Crystal, Functional, Remark, Result
dissociation of adsorbed WOBr2 into adsorbed WBr2 and O on W(110), harmonic transition-state theory on optB88-vdW//rev-vdW-DF2, the same calculation in rev-vdW-DF2 missed its lab check on barriers, "log10(k1/s⁻¹), forward step, T = 200 °C 9.0; log10(k1/s⁻¹), forward step, T = 300 °C 9.5; log10(k1/s⁻¹), forward step, T = 400 °C 10.0; log10(k_rev/s⁻¹) at 300 °C, per site at unit coverages 1.6"
iodine transfer from adsorbed SiICH3 to the Si-terminated (10-11) surface of hexagonal MoSi2 to form adsorbed SiCH3, harmonic transition-state theory on rev-vdW-DF2, this method missed its lab check on barriers, "log10(k1/s⁻¹), forward step, T = 200 °C 9.7; log10(k1/s⁻¹), forward step, T = 300 °C 10.3; log10(k1/s⁻¹), forward step, T = 400 °C 10.7"